Computed values

Crystal; Symmetry; Case; Theory; Result
Al6Cu3Co; P-3m1; spin-orbit: if heavy; DFT-r2SCAN; 300 K resistivity of 8-nm-wide square nanowires from r2SCAN, corrected for spin-orbit interaction where applicable 26.4 uOhm cm
ZrSc4N4; I4/m; -; DFT-r2SCAN; "300 K resistivity of 8-nm-wide square nanowires from r2SCAN, corrected for spin-orbit interaction where applicable 47.7 uOhm cm; Drude relaxation time at 300 K (r2SCAN, with any spin-orbit correction) 16.3 fs; Ziman resistivity ρ_e-ph at T = 77 K 1.32 uOhm cm; r²SCAN intraband plasma frequency with spin-orbit coupling correction, if any 3.33 eV; relative increase in electron-phonon resistivity with temperature at 300 K in r²SCAN (spin-orbit correction included, if any) 0.485 % per K; resistivity anisotropy ρ_max/ρ_min (r2SCAN, with any spin-orbit correction) 1.65"
NiCuAl3; P-3m1; -; DFT-r2SCAN; "300 K resistivity of 8-nm-wide square nanowires from r2SCAN, corrected for spin-orbit interaction where applicable 18.8 uOhm cm; Drude relaxation time at 300 K (r2SCAN, with any spin-orbit correction) 31.4 fs; Ziman resistivity ρ_e-ph at T = 77 K 0.49 uOhm cm; r²SCAN intraband plasma frequency with spin-orbit coupling correction, if any 5.37 eV; relative increase in electron-phonon resistivity with temperature at 300 K in r²SCAN (spin-orbit correction included, if any) 0.405 % per K; resistivity anisotropy ρ_max/ρ_min (r2SCAN, with any spin-orbit correction) 2.59"
Be4ZrC3; R-3m; spin-orbit: if heavy; DFT-r2SCAN; 300 K resistivity of 8-nm-wide square nanowires from r2SCAN, corrected for spin-orbit interaction where applicable 88.3 uOhm cm
MgSc3B4N2; R-3m; spin-orbit: if heavy; DFT-r2SCAN; 300 K resistivity of 8-nm-wide square nanowires from r2SCAN, corrected for spin-orbit interaction where applicable 41.0 uOhm cm
Sc4SiSe3; I4/mmm; spin-orbit: if heavy; DFT-r2SCAN; 300 K resistivity of 8-nm-wide square nanowires from r2SCAN, corrected for spin-orbit interaction where applicable 30.5 uOhm cm
GaMg3N; Pm-3m; spin-orbit: if heavy; DFT-r2SCAN; 300 K resistivity of 8-nm-wide square nanowires from r2SCAN, corrected for spin-orbit interaction where applicable 29.2 uOhm cm
Al5Ru6Mo; Immm; -; DFT-r2SCAN; "300 K resistivity of 8-nm-wide square nanowires from r2SCAN, corrected for spin-orbit interaction where applicable 21.1 uOhm cm; Drude relaxation time at 300 K (r2SCAN, with any spin-orbit correction) 24.4 fs; phonon contribution to the resistivity at 77 K from Ziman's formula with the r2SCAN functional and any spin-orbit coupling (SOC) correction 1.65 uOhm cm; r²SCAN intraband plasma frequency with spin-orbit coupling correction, if any 3.76 eV; relative increase in electron-phonon resistivity with temperature at 300 K in r²SCAN (spin-orbit correction included, if any) 0.383 % per K; resistivity anisotropy ρ_max/ρ_min (r2SCAN, with any spin-orbit correction) 1.97"
Y4BS3; I4/mmm; spin-orbit: if heavy; DFT-r2SCAN; 300 K resistivity of 8-nm-wide square nanowires from r2SCAN, corrected for spin-orbit interaction where applicable 47.5 uOhm cm
BeZrSi; P6_3/mmc; spin-orbit: if heavy; DFT-r2SCAN; 300 K resistivity of 8-nm-wide square nanowires from r2SCAN, corrected for spin-orbit interaction where applicable 58.5 uOhm cm
V2C; P-3m1; -; DFT-r2SCAN; "300 K resistivity of 8-nm-wide square nanowires from r2SCAN, corrected for spin-orbit interaction where applicable 47.6 uOhm cm; Drude relaxation time at 300 K (r2SCAN, with any spin-orbit correction) 26.9 fs; phonon contribution to the resistivity at 77 K from Ziman's formula with the r2SCAN functional and any spin-orbit coupling (SOC) correction 1.88 uOhm cm; r²SCAN intraband plasma frequency with spin-orbit coupling correction, if any 2.75 eV; temperature coefficient of the phonon-limited resistivity at 300 K 0.439 % per K; resistivity anisotropy ρ_max/ρ_min (r2SCAN, with any spin-orbit correction) 1.21"
ZnPdMg2Ge2; P-4m2; spin-orbit: if heavy; DFT-r2SCAN; 300 K resistivity of 8-nm-wide square nanowires from r2SCAN, corrected for spin-orbit interaction where applicable 27.1 uOhm cm
Zn12CuLa; Fm-3c; spin-orbit: if heavy; DFT-r2SCAN; 300 K resistivity of 8-nm-wide square nanowires from r2SCAN, corrected for spin-orbit interaction where applicable 62.6 uOhm cm
Pd3S2; R32; spin-orbit: if heavy; DFT-r2SCAN; 300 K resistivity of 8-nm-wide square nanowires from r2SCAN, corrected for spin-orbit interaction where applicable 51.7 uOhm cm
Ni4GeSi3; Pm; spin-orbit: if heavy; DFT-r2SCAN; 300 K resistivity of 8-nm-wide square nanowires from r2SCAN, corrected for spin-orbit interaction where applicable 17.4 uOhm cm
Sr2Na2N; P-3m1; spin-orbit: if heavy; DFT-r2SCAN; 300 K resistivity of 8-nm-wide square nanowires from r2SCAN, corrected for spin-orbit interaction where applicable 17.5 uOhm cm
Y2CaSe3; P-3m1; -; DFT-r2SCAN; "300 K resistivity of 8-nm-wide square nanowires from r2SCAN, corrected for spin-orbit interaction where applicable 72.9 uOhm cm; Drude relaxation time at 300 K (r2SCAN, with any spin-orbit correction) 7.1 fs; Ziman resistivity ρ_e-ph at T = 77 K 13.90 uOhm cm; r²SCAN intraband plasma frequency with spin-orbit coupling correction, if any 3.10 eV; relative increase in electron-phonon resistivity with temperature at 300 K in r²SCAN (spin-orbit correction included, if any) 0.349 % per K; resistivity anisotropy ρ_max/ρ_min (r2SCAN, with any spin-orbit correction) 6.29"
AlGa2Ni3; P-3m1; -; DFT-r2SCAN; "300 K resistivity of 8-nm-wide square nanowires from r2SCAN, corrected for spin-orbit interaction where applicable 18.0 uOhm cm; Drude relaxation time at 300 K (r2SCAN, with any spin-orbit correction) 10.7 fs; phonon contribution to the resistivity at 77 K from Ziman's formula with the r2SCAN functional and any spin-orbit coupling (SOC) correction 1.51 uOhm cm; r²SCAN intraband plasma frequency with spin-orbit coupling correction, if any 7.20 eV; relative increase in electron-phonon resistivity with temperature at 300 K in r²SCAN (spin-orbit correction included, if any) 0.357 % per K; ratio of the resistivity along the least conductive direction to that along the most conductive 1.03"
ZrMgH4; P4/mmm; -; DFT-r2SCAN; "300 K resistivity of 8-nm-wide square nanowires from r2SCAN, corrected for spin-orbit interaction where applicable 30.0 uOhm cm; Drude relaxation time at 300 K (r2SCAN, with any spin-orbit correction) 15.1 fs; phonon contribution to the resistivity at 77 K from Ziman's formula with the r2SCAN functional and any spin-orbit coupling (SOC) correction 3.23 uOhm cm; r²SCAN intraband plasma frequency with spin-orbit coupling correction, if any 3.62 eV; relative increase in electron-phonon resistivity with temperature at 300 K in r²SCAN (spin-orbit correction included, if any) 0.429 % per K; ratio of the resistivity along the least conductive direction to that along the most conductive 1.64"
GaCu3; Pm-3m; spin-orbit: if heavy; DFT-r2SCAN; 300 K resistivity of 8-nm-wide square nanowires from r2SCAN, corrected for spin-orbit interaction where applicable 13.0 uOhm cm
TiSc3N4; Cmmm; -; DFT-r2SCAN; "300 K resistivity of 8-nm-wide square nanowires from r2SCAN, corrected for spin-orbit interaction where applicable 26.7 uOhm cm; Drude relaxation time at 300 K (r2SCAN, with any spin-orbit correction) 14.9 fs; phonon contribution to the resistivity at 77 K from Ziman's formula with the r2SCAN functional and any spin-orbit coupling (SOC) correction 0.73 uOhm cm; r²SCAN intraband plasma frequency with spin-orbit coupling correction, if any 4.69 eV; relative increase in electron-phonon resistivity with temperature at 300 K in r²SCAN (spin-orbit correction included, if any) 0.494 % per K; resistivity anisotropy ρ_max/ρ_min (r2SCAN, with any spin-orbit correction) 1.18"
Be2NiCo; P4/mmm; -; DFT-r2SCAN; "300 K resistivity of 8-nm-wide square nanowires from r2SCAN, corrected for spin-orbit interaction where applicable 15.1 uOhm cm; Drude relaxation time at 300 K (r2SCAN, with any spin-orbit correction) 31.3 fs; phonon contribution to the resistivity at 77 K from Ziman's formula with the r2SCAN functional and any spin-orbit coupling (SOC) correction 0.40 uOhm cm; r²SCAN intraband plasma frequency with spin-orbit coupling correction, if any 5.62 eV; relative increase in electron-phonon resistivity with temperature at 300 K in r²SCAN (spin-orbit correction included, if any) 0.435 % per K; resistivity anisotropy ρ_max/ρ_min (r2SCAN, with any spin-orbit correction) 1.36"
Ni2Cu3Be4Ga; P4/mmm; spin-orbit: if heavy; DFT-r2SCAN; 300 K resistivity of 8-nm-wide square nanowires from r2SCAN, corrected for spin-orbit interaction where applicable 13.8 uOhm cm
LiCuBe6Al; I41md; spin-orbit: if heavy; DFT-r2SCAN; 300 K resistivity of 8-nm-wide square nanowires from r2SCAN, corrected for spin-orbit interaction where applicable 28.6 uOhm cm